Computed values

TaNbMo6 (space group Amm2) by r²SCAN -> spectral reflectance R(λ) at 450 nm 61 %, spectral reflectance R(λ) at 550 nm 60 %, spectral reflectance R(λ) at 633 nm 62 %, spectral reflectance R(λ) at 650 nm 62 %
CaMgP (space group I4/mmm) by r²SCAN -> spectral reflectance R(λ) at 450 nm 37 %, spectral reflectance R(λ) at 550 nm 39 %, spectral reflectance R(λ) at 633 nm 39 %, spectral reflectance R(λ) at 650 nm 39 %
Sc3PdZn2 (space group P-3m1) by r²SCAN -> spectral reflectance R(λ) at 450 nm 36 %, spectral reflectance R(λ) at 550 nm 43 %, spectral reflectance R(λ) at 633 nm 47 %, spectral reflectance R(λ) at 650 nm 48 %
SrCa2Pd7B2 (space group R-3m) by r²SCAN -> spectral reflectance R(λ) at 450 nm 50 %, spectral reflectance R(λ) at 550 nm 57 %, spectral reflectance R(λ) at 633 nm 56 %, spectral reflectance R(λ) at 650 nm 57 %
Ag4Au2Sn3 (space group C2/m) by r²SCAN -> spectral reflectance R(λ) at 450 nm 65 %, spectral reflectance R(λ) at 550 nm 66 %, spectral reflectance R(λ) at 633 nm 67 %, spectral reflectance R(λ) at 650 nm 67 %
Mn5Co (space group P4/mmm) by r²SCAN -> spectral reflectance R(λ) at 450 nm 47 %, spectral reflectance R(λ) at 550 nm 45 %, spectral reflectance R(λ) at 633 nm 49 %, spectral reflectance R(λ) at 650 nm 49 %
Ir2MoIn (space group P4/mmm) by r²SCAN -> spectral reflectance R(λ) at 450 nm 51 %, spectral reflectance R(λ) at 550 nm 59 %, spectral reflectance R(λ) at 633 nm 59 %, spectral reflectance R(λ) at 650 nm 60 %
Ba2Au4Ga3Sb (space group P-4m2) by r²SCAN -> spectral reflectance R(λ) at 450 nm 58 %, spectral reflectance R(λ) at 550 nm 62 %, spectral reflectance R(λ) at 633 nm 62 %, spectral reflectance R(λ) at 650 nm 61 %
Mg2Zn2Ga (space group Immm) by r²SCAN -> spectral reflectance R(λ) at 450 nm 74 %, spectral reflectance R(λ) at 550 nm 69 %, spectral reflectance R(λ) at 633 nm 74 %, spectral reflectance R(λ) at 650 nm 73 %
TaRu2Pd (space group P4/mmm) by r²SCAN -> spectral reflectance R(λ) at 450 nm 64 %, spectral reflectance R(λ) at 550 nm 62 %, spectral reflectance R(λ) at 633 nm 61 %, spectral reflectance R(λ) at 650 nm 60 %
Sr2Rh4GaGe3 (space group P-4m2) by r²SCAN -> spectral reflectance R(λ) at 450 nm 52 %, spectral reflectance R(λ) at 550 nm 52 %, spectral reflectance R(λ) at 633 nm 59 %, spectral reflectance R(λ) at 650 nm 61 %
MgRh2Al10 (space group Cmcm) by r²SCAN -> spectral reflectance R(λ) at 450 nm 66 %, spectral reflectance R(λ) at 550 nm 66 %, spectral reflectance R(λ) at 633 nm 64 %, spectral reflectance R(λ) at 650 nm 63 %
TiPd4Al5 (space group P4/mmm) by r²SCAN -> spectral reflectance R(λ) at 450 nm 37 %, spectral reflectance R(λ) at 550 nm 59 %, spectral reflectance R(λ) at 633 nm 62 %, spectral reflectance R(λ) at 650 nm 63 %
Ti2Mo2Ni (space group I4/mmm) by r²SCAN -> spectral reflectance R(λ) at 450 nm 59 %, spectral reflectance R(λ) at 550 nm 59 %, spectral reflectance R(λ) at 633 nm 62 %, spectral reflectance R(λ) at 650 nm 62 %
CaAl3Si (space group I4mm) by r²SCAN -> spectral reflectance R(λ) at 450 nm 55 %, spectral reflectance R(λ) at 550 nm 61 %, spectral reflectance R(λ) at 633 nm 55 %, spectral reflectance R(λ) at 650 nm 54 %
TaIr2Ge2 (space group Pnnm) by r²SCAN -> spectral reflectance R(λ) at 450 nm 50 %, spectral reflectance R(λ) at 550 nm 50 %, spectral reflectance R(λ) at 633 nm 48 %, spectral reflectance R(λ) at 650 nm 48 %